Calculated properties

With r²SCAN+rVV10, we obtain for the band of the antisymmetric deformation of SiH3 bonded to C (2 modes per cell) at the reacting site after the step Si2H6(g) → SiH3* + SiH3* (at the two atoms of one dimer (bare Si and bare C)) on Si(001)-2×1 with adsorbed H on all spectator sites (computational cell 2.4 nm² in area) (remark: the product may have lower forms) an intensity-weighted average harmonic wavenumber of 941 1/cm and a harmonic vibrational frequency upon H-to-D isotopic substitution of 675 1/cm.
With r²SCAN with semicore states, we obtain for an In atom (bonded to 6 O at 2.13 to 2.44 Å) in amorphous In-Zn oxide (In:Zn = 1:3) (defect-free, quenched sample 6) (remark: such values missed their lab check, which had only other elements; a learned potential made the glass) a ¹¹⁵In quadrupole coupling C_Q (eQV_zz/h) of 299 MHz.
Calculations on an O atom (bonded to 1 Ga and 2 Zn; 3.51 Å from the defect) at an O vacancy (charge 0; the missing O was bonded to 4 Zn; nearest metals Zn at 1.6 Å, Zn at 1.8 Å, Zn at 1.8 Å, Zn at 2.9 Å and Zn at 3.1 Å) in amorphous In-Ga-Zn oxide (In:Ga:Zn = 1:3:6) with LAK on r²SCAN geometries (remark: such values missed their lab check; a learned potential made the glass) yield a ¹⁷O QCC (C_Q) of -2.81 MHz.
With CCSD(T)//ωB97X-D3(BJ), we obtain for dissociative electron attachment to gas-phase GeCl4(NH3) giving GeCl3(NH3)⁻ (a weakly bound complex of fragments) + Cl (remark: not checked against measurements) a minimum energy thermochemically required for the reaction at 0 K of -0.18 eV.
With DFT (PBEsol), we obtain for an ordered alloy with Cu on 1 of 16 Ru sites in Ru (space group P63/mmc) (neutral Ru15Cu cell of symmetry P-6m2, in tension along [0001], other stresses relaxed) a σ_true (tension, ε = 1%) of 5.29 GPa, a σ_true (tension, ε = 2.5%) of 12.7 GPa, a σ_true (tension, ε = 5%) of 23.3 GPa, a σ_true (tension, ε = 7.5%) of 31.5 GPa, a σ_true (tension, ε = 10%) of 35.2 GPa and a σ_true (tension, ε = 12.5%) of 35.9 GPa.
Calculations on the surface reaction SiCl4(ads) → SiCl3(ads) + Cl(ads) on Ni/Si-terminated NiSi(111) initially covered with PF3 at 2.6 per nm² (slab area 1.16 × 10⁻¹⁴ cm² per cell) with r²SCAN+rVV10//rev-vdW-DF2 (remark: the same calculation in rev-vdW-DF2 missed its lab check on clean surfaces' barriers) yield an energy barrier for the surface reaction from the adsorbed initial state of 0.75 eV, a transition-state level on the energy profile, with the gas-phase reactant as zero of 0.32 eV and a ΔETS relative to the clean surface (gas-phase reference for both) of 0.15 eV.
With RPBE on r²SCAN geometries, we obtain for an extra Sb atom in amorphous TiN (relaxed from the largest voids, mean over sites) (remark: the same calculation in r2SCAN missed its lab check; a learned potential made the glass; other atoms move most in some hops; some hops don't start from their lowest state; the glass settled further at some sites; an estimate, as the glass settled further at some sites; single hops understate the barrier to diffusion) a solution energy at the easiest hop's saddle against bulk Sb of 4.16 eV.
With ωB97X-D3(BJ), we obtain for the reactant complex of the gas-phase abstraction Ga(C2H5)3 + NH2 → Ga(CH3CH)(C2H5)2 + NH3 (doublet) a S − S(separated reactants) at 298 K and 1 bar of -125.9 J/(mol K), a bond length d_Ga–N of the additional bond between the two reacting species of 1.84 Å, a bond order (Mayer) of the additional Ga···N bonding interaction between the reactants of 1.12, a q_Hirshfeld (first reactant fragment) of 0.22 e and a sum of atomic spin populations over the first reactant of 0.95.
With r2SCAN meta-GGA, we obtain for substitutional technetium on the silicon site in quartz (silica) (space group #154) (M_tot = 1 μ_B at q = +2, M_tot = 2 μ_B at q = +1) (remark: this method missed its lab check) a (+2/+1) level relative to the valence band maximum of 0.11 eV and a (+2/+1) level's depth below the conduction band minimum of 6.49 eV.
Calculations on the ligand transfer F* + SnCl4 → Cl* + SnFCl3, which hands Cl to a top Sc atom (originally bonded to 5 F) on ScF3(100) at its fivefold site (1.62 nm² cell) with r²SCAN+rVV10 (remark: not checked against measurements) yield a ΔE_ads before reaction (negative if bound) of -1.67 eV and an energy of the separated products relative to the separated reactants of 0.36 eV.
With ωB97M-V//r²SCAN+rVV10, we obtain for the reaction HfI* + F* + HI(g) → HfI2* + HF(g) at the added Hf atom (originally bonded to 6 F) on (100) HfF4 with one additional HfF4 unit (periodic surface cell, 1.52 nm² in area) (remark: not checked against measurements) a reaction energy for uptake of the ligand of 0.39 eV.
Calculations on interstitial manganese in alpha-aluminum fluoride (space group #167) with r2SCAN meta-GGA (remark: the guest may have taken a host atom's site) yield a Bader charge of the Mn atom in charge state +4 of 2.26 e, a Bader charge of the Mn atom in charge state +3 of 2.04 e and a Bader charge of the Mn atom in charge state -1 of -0.22 e.
With HSE06 hybrid DFT, we obtain for substitutional boron on the magnesium site next to a vacancy on the magnesium sublattice in rock-salt magnesium oxide (charge 0, spin 1/2, about Cs symmetry, nucleus: Mg with 6 O at 2.03 to 2.14 Å, 2.14 Å from the atom with the most spin, mean of 2 alike, the lower in isotropic coupling's size of 2 such) (remark: HSE06, which gave the structure, may spread the hole too far; the isotropic part lacks core polarization) a ²⁵Mg principal hyperfine coupling constant of smallest magnitude of 1.40 MHz, a ²⁵Mg HFC principal component Aii (middle in magnitude) of 2.07 MHz and a principal value of A(²⁵Mg) with the greatest magnitude of 2.12 MHz.
With r2SCAN meta-GGA, we obtain for the Si vacancy near the interface of a SiO2 layer on 4H-SiC(11-20) (4-fold C-coordinated site in 4H-SiC, 3.8 Å away from interface 1) (remark: one site in one model; the defect moves or rebonds away from this site; the same calculation in HSE06 missed its lab check) an effective electron correlation energy, U_eff, of the defect in charge state +1 of 0.85 eV, an effective electron correlation energy, U_eff, of the defect in charge state 0 of -0.36 eV and an effective electron correlation energy, U_eff, of the defect in charge state -1 of 0.77 eV.
Calculations on Co on La's site in hexagonal La2O3 (space group P-3m1) (net spin 2 μB at charge -2 and 1 μB at charge -3) with HSE06 hybrid DFT (remark: it has rearranged away from the named sites; a lower electronic state was found; a real capture probably passes through an excited state; such barriers missed their lab check, and real ones can be far lower) yield a classical electron trapping barrier from configuration-coordinate potential energy curves, defect charge -2 before capture of 0.13 eV and an electron capture barrier from Marcus theory (initial charge state -2) of 0.13 eV.
With PBE0-D3(BJ) on r²SCAN+rVV10 geometries, we obtain for the reaction Si-O + HCl → Si-Cl + H-O of one molecule with one Si-O bond in amorphous HfSiO4 network (at a representative 1.65 Å Si–O bond, with the attacked Si coordinated by 4 O, and the leaving O by 1 Si and 2 Hf at 125° and 137° to that bond) (remark: barely checked against measurements; a learned potential made the glass; probably about 0.2 eV too low, to judge by coupled cluster on molecules; the search is unsure in glasses with a metal; the highest of 2 saddles; leaves out any barrier to the bond's final parting) a transition state energy ETS (referenced to the free gas and pristine glass) of 2.66 eV and a reaction barrier measured from the molecule's most stable state beside the bond of 1.70 eV.
Calculations on substitutional carbon on the oxygen site next to substitutional tantalum on the hafnium site in baddeleyite-type hafnium oxide (charge -2, spin 1/2, on the O site with 4 Hf at a mean 2.20 Å, about C1 symmetry, nucleus: O with 2 Hf at 2.03 to 2.11 Å and 1 Ta at 2.08 Å, 2.08 Å from the atom with the most spin) with HSE06 hybrid DFT yield a smallest-magnitude principal value of the ¹⁷O hyperfine tensor of -1.30 MHz, a principal component of A(¹⁷O) with the second-largest magnitude of 6.99 MHz, a principal component of A(¹⁷O) with the largest absolute value of 7.99 MHz and a core spin-polarisation contribution to A_iso(¹⁷O) of 0.84 MHz.
With LC-ωPBE-D3(BJ)/SMD//B3LYP-D4, we obtain for the wet step in which water, helped by H3PO4, hydrolyses the Si-O bond of Si(OH)3-OSi(CH3)3 (silylated oxide or low-k film cluster model) in aqueous solution (microsolvated by 3 extra waters, 1 mol/L etchant, associative route) (remark: this method missed its lab check) a Gibbs free energy barrier at 25 °C (largest rise from the reactants or any preceding minimum) of 83.6 kJ/mol and a log10 k (Eyring, per bond, k in s⁻¹, 25 °C, 1 M etchant) of -1.9.
Calculations on a shorted metal-ferroelectric-metal structure of Pca2_1 Hf0.5Zr0.5O2(111) with Ru(0001) as top and bottom electrodes (6 cation planes thick, ordered alloy, hcp Ru strained to fit the film, abrupt single-domain model, polarization counted from cubic fluorite, with Mg in place of all the outermost cations and 1 O removed for each outermost cation at its top interface, polarized away from the top interface) with LDA on r²SCAN+rVV10 geometries (remark: not checked against measurements) yield an out-of-plane electric field Ez inside the film (negative if antiparallel to P) of -5.9 MV/cm.
Calculations on the reaction Ge* + Hhfac(g) → Ge(hfac)* + H* (on O) at a top Ge atom (originally bonded to 5 O) on bare rutile GeO2(110) (1.43 nm² cell) with rev-vdW-DF2//r²SCAN+rVV10 (remark: not checked against measurements; sensitive to the slab's thickness) yield a reaction energy for uptake of the ligand of -1.90 eV.
Calculations on the band of the Ga-O stretch of OH bonded to Ga (one mode per cell) at the reacting site before the step O-H* + O-Si(SiCl3)Cl2* → (O)2Si(SiCl3)Cl* + HCl (earlier: Si2Cl6 binds at O-H and loses Cl as HCl; SiCl3 = trichlorosilyl) on amorphous InGaZnO4 slab bearing 6.9 OH per square nanometer of surface (computational cell 1.2 nm² in area) with rev-vdW-DF2 (remark: such values missed their lab check in r2SCAN+rVV10; one small patch, and a learned potential made the glass) yield a harmonic normal-mode frequency of 597 1/cm.
With r²SCAN+rVV10, we obtain for a metal-ferroelectric-metal stack of (111)-oriented Pca2_1 Hf0.5Zr0.5O2 and Ir(111) electrodes at zero bias (6 cation planes thick, ordered alloy, fcc Ir strained to fit the film, abrupt single-domain model, polarization counted from cubic fluorite, with 1/2 O added and 1/2 H added for each outermost cation at its top interface, polarized away from the top interface) (remark: not checked against measurements) a normal component of the zero-field polarization for the geometry of the film's central layers, measured from centrosymmetric cubic fluorite of 28.7 μC/cm2, an electric displacement field at the center of the film of 27.8 μC/cm2, a through-thickness strain in the middle of the film relative to bulk strained to the same in-plane lattice of 0.1 % and an average out-of-plane polar displacement of cations relative to anions in the bulk of 0.17 Å.
Calculations on an O atom (bonded to 1 In and 3 Zn; 3.81 Å from the defect) at interstitial H (charge +1; as a hydroxyl; nearest metals Zn at 2.4 Å, Zn at 2.4 Å, In at 2.6 Å, Ga at 2.7 Å and In at 2.9 Å) in amorphous indium gallium zinc oxide with an atomic ratio of In:Ga:Zn = 5:1:6 with HSE06 on r²SCAN geometries (remark: such values missed their lab check; a learned potential made the glass) yield a ¹⁷O QCC (C_Q) of 1.93 MHz.
Calculations on gaseous BMe2(hfac)⁺ (doublet, cation of: (hexafluoroacetylacetonato)dimethylborane) with ωB97X-D3(BJ) yield a B Hirshfeld charge of 0.22 e, a lowest net Hirshfeld charge of an individual CH₃ ligand of 0.15 e, a max. Hirshfeld charge on one Me ligand of 0.19 e, a Hirshfeld charge on the hfac ligand of 0.43 e, an unpaired spin population on boron from Hirshfeld analysis of 0.17 and a minimum Hirshfeld spin population of an individual coordinated methyl group of 0.29.